Task: estimate the HSE06 result for an O vacancy with added H near the interface of amorphous Al2O3 on amorphous InGa3Zn2O8 (0.4 Å into the amorphous Al2O3 from interface 2) (remark: one site in one model; includes a wider rearrangement of the stack; a lower structure may be missing; the passivant doesn't stay bonded at the defect; not checked against measurements).
Answer: H binding energy relative to interstitial H 4.1 Å into a-Al2O3, positive if bound, EF at the VBM of a-InGa3Zn2O8 0.09 eV, Eb (positive if bound) vs. interstitial H 4.1 Å into amorphous Al2O3, EF at mid-gap of amorphous InGa3Zn2O8 0.09 eV and binding energy (positive if bound) relative to interstitial H 4.1 Å into the amorphous Al2O3, Fermi level at the CBM of amorphous InGa3Zn2O8 0.09 eV